Simulation summary

DFT (r2SCAN) run on YThH4 (P4/mmm) finished: net magnetic moment μ = 0.00 μ_B/atom
r2SCAN+rVV10 run on AsTeI (Pc) finished: minimum directional electron effective mass = 0.03 mₑ, heaviest principal electron mass = 47.14 mₑ, conduction-band density of states effective mass = 1.11 mₑ, interband spacing to the next-higher band at the electron band edge = 0.34 eV, smallest splitting between the lowest and next conduction bands near the conduction band minimum = 0.26 eV, mh* along the lightest direction = 0.14 mₑ
r2SCAN+rVV10 run on TaO₂(ClO₂) (P2) finished: net magnetic moment μ = 0.00 μ_B/atom
r2SCAN+rVV10 run on Heusler Pd₂TiAl (Fm3̄m) finished: formation energy per atom = -0.77 eV/atom